Computed values

With RPBE//r2SCAN+rVV10, we obtain for initially bare Al(110), after adsorbing 6.7 I per nm² (0.90 nm² cell) (remark: r2SCAN+rVV10 missed its lab check on level shifts) a work-function difference, modified minus unmodified surface of 0.49 eV.